Calculated properties

We ran DFT-r2SCAN on B₂Gd₃N₃ in Cmmm and found that its D_calc is 8.52 g/cm3, its E_hull (compound itself excluded from the hull) is 8 meV atom⁻¹, its cohesive energy (E_coh) is 6.30 eV atom⁻¹ and its electronic DOS g(EF) is 0.18 per eV per atom.
We ran r2SCAN+rVV10 on HgLi₂O₂ in I4/mmm and found that its D_calc is 7.22 g/cm3, its E_hull (compound itself excluded from the hull) is 100 meV atom⁻¹ and its cohesive energy (E_coh) is 3.32 eV atom⁻¹.
When GeSb2O6 in P312 (no spin) is calculated with r2SCAN+rVV10, the D_calc is 6.21 g/cm3 and the cohesive energy (E_coh) is 4.55 eV atom⁻¹.
When GeKRh in P4/nmm is calculated with optB88-vdW, the D_calc is 5.00 g/cm3 and the electronic DOS g(EF) is 0.14 per eV per atom.
We ran DFT-r2SCAN on O₇SbSm₃ in Cmcm and found that its D_calc is 7.36 g/cm3.
We ran r2SCAN+rVV10 on InLa₃Se₃Sr in Pm3̄m and found that its D_calc is 5.81 g/cm3, its E_hull (compound itself excluded from the hull) is 34 meV atom⁻¹, its cohesive energy (E_coh) is 5.03 eV atom⁻¹ and its electronic DOS g(EF) is 0.18 per eV per atom.
We ran r2SCAN+rVV10 on CaICl in Pnma and found that its D_calc is 4.00 g/cm3 and its cohesive energy (E_coh) is 3.94 eV atom⁻¹.
When AlBeCoTi in F4̄3m is calculated with DFT-r2SCAN, the D_calc is 5.01 g/cm3, the E_hull (compound itself excluded from the hull) is 19 meV atom⁻¹ and the cohesive energy (E_coh) is 4.64 eV atom⁻¹.
We ran DFT-r2SCAN on β-Sn2P2O7 in P-1 and found that its D_calc is 3.95 g/cm3, its E_hull (compound itself excluded from the hull) is -10 meV atom⁻¹ and its cohesive energy (E_coh) is 5.08 eV atom⁻¹. Experimentally, Sn2P2O7 (amorphous) has a density of 4.009 g/cm³ (288.6 K).
We ran DFT-r2SCAN on PdRhScZr in F4̄3m and found that its D_calc is 8.09 g/cm3, its E_hull (compound itself excluded from the hull) is 58 meV atom⁻¹, its cohesive energy (E_coh) is 5.65 eV atom⁻¹ and its electronic DOS g(EF) is 0.77 per eV per atom.
We ran r2SCAN+rVV10 on PtWO4 in Cmm2 and found that its D_calc is 8.81 g/cm3 and its cohesive energy (E_coh) is 5.80 eV atom⁻¹.
We ran DFT-r2SCAN on Br₅K₃NNa₃O₂ in Cm and found that its D_calc is 2.82 g/cm3, its E_hull (compound itself excluded from the hull) is 36 meV atom⁻¹ and its cohesive energy (E_coh) is 3.24 eV atom⁻¹.
We ran r2SCAN+D4 on CGeN₂ in R3̄m and found that its D_calc is 3.55 g/cm3 and its E_hull (compound itself excluded from the hull) is 485 meV atom⁻¹.
When Bi₂CaNa₄ in R3m is calculated with r2SCAN+rVV10, the D_calc is 4.32 g/cm3 and the cohesive energy (E_coh) is 2.32 eV atom⁻¹.
When BiCl₃F₂Rb₂ in Pm is calculated with r2SCAN+rVV10, the D_calc is 4.28 g/cm3 and the cohesive energy (E_coh) is 3.46 eV atom⁻¹.
When BaPtSb in P6₃/mmc is calculated with r2SCAN+rVV10, the D_calc is 8.56 g/cm3, the E_hull (compound itself excluded from the hull) is 7 meV atom⁻¹, the cohesive energy (E_coh) is 4.78 eV atom⁻¹ and the electronic DOS g(EF) is 0.90 per eV per atom.
We ran DFT-r2SCAN on InO₃Ta in R3̄ and found that its D_calc is 6.48 g/cm3 and its cohesive energy (E_coh) is 6.20 eV atom⁻¹.
When Ge2O3Te in Ima2 is calculated with DFT-r2SCAN, the D_calc is 3.98 g/cm3, the E_hull (compound itself excluded from the hull) is 113 meV atom⁻¹ and the cohesive energy (E_coh) is 4.35 eV atom⁻¹.
When NaTh3Bi2Sb2 in R-3m is calculated with r2SCAN+rVV10, the D_calc is 8.52 g/cm3, the cohesive energy (E_coh) is 4.65 eV atom⁻¹ and the electronic DOS g(EF) is 0.33 per eV per atom.
When LiLuZnN2 in P3m1 is calculated with DFT-r2SCAN, the D_calc is 8.28 g/cm3, the E_hull (compound itself excluded from the hull) is 29 meV atom⁻¹ and the cohesive energy (E_coh) is 4.42 eV atom⁻¹.
When ScZrTc4 in F-43m is calculated with DFT-r2SCAN, the D_calc is 8.65 g/cm3, the E_hull (compound itself excluded from the hull) is 32 meV atom⁻¹, the cohesive energy (E_coh) is 6.11 eV atom⁻¹ and the electronic DOS g(EF) is 1.10 per eV per atom.
We ran r2SCAN+rVV10 on BaBr₃FSn in P2₁/m and found that its D_calc is 4.52 g/cm3 and its cohesive energy (E_coh) is 3.92 eV atom⁻¹.
When Li2AuTe in Fm-3m is calculated with DFT-PBEsol, the D_calc is 7.97 g/cm3 and the electronic DOS g(EF) is 0.26 per eV per atom.
We ran r2SCAN+rVV10 on Au₂Se₄SiSr in I222 and found that its D_calc is 6.62 g/cm3, its E_hull (compound itself excluded from the hull) is 48 meV atom⁻¹ and its cohesive energy (E_coh) is 3.92 eV atom⁻¹.
We ran DFT-r2SCAN on rhombohedral CsF₃Pb and found that its D_calc is 5.98 g/cm3, its E_hull (compound itself excluded from the hull) is -15 meV atom⁻¹ and its cohesive energy (E_coh) is 3.93 eV atom⁻¹. Measurements on CsF3Pb (Pm-3m) find a density of 6 g/cm³.
We ran DFT-r2SCAN on MgAlGe in P4/nmm and found that its D_calc is 3.69 g/cm3, its E_hull (compound itself excluded from the hull) is 139 meV atom⁻¹, its cohesive energy (E_coh) is 3.11 eV atom⁻¹ and its electronic DOS g(EF) is 0.34 per eV per atom.
When ClO₆TaTe₂ in P1̄ is calculated with r2SCAN+rVV10, the D_calc is 5.75 g/cm3 and the cohesive energy (E_coh) is 4.98 eV atom⁻¹.
We ran optB86b-vdW on LiTe₃ in R3̄m and found that its D_calc is 5.85 g/cm3, its E_hull (compound itself excluded from the hull) is 188 meV atom⁻¹ and its electronic DOS g(EF) is 0.83 per eV per atom. Measurements on LiTe3 (trigonal, P-3c1) find a density of 5.53 g/cm³ (X-ray density).
When HfNiS₂ in R3m is calculated with r2SCAN+rVV10, the D_calc is 7.30 g/cm3, the cohesive energy (E_coh) is 5.64 eV atom⁻¹ and the electronic DOS g(EF) is 0.437 per eV per atom.
We ran DFT-r2SCAN on CaCoCsH₆ in F4̄3m and found that its D_calc is 3.29 g/cm3, its E_hull (compound itself excluded from the hull) is 137 meV atom⁻¹ and its cohesive energy (E_coh) is 2.67 eV atom⁻¹.
When O₂SnTh₂ in I4/mmm is calculated with DFT-r2SCAN, the D_calc is 9.82 g/cm3, the E_hull (compound itself excluded from the hull) is 14 meV atom⁻¹, the cohesive energy (E_coh) is 6.93 eV atom⁻¹ and the electronic DOS g(EF) is 0.13 per eV per atom.
When CLiNS in C2/m is calculated with DFT-r2SCAN, the D_calc is 1.60 g/cm3, the E_hull (compound itself excluded from the hull) is 145 meV atom⁻¹ and the cohesive energy (E_coh) is 4.66 eV atom⁻¹.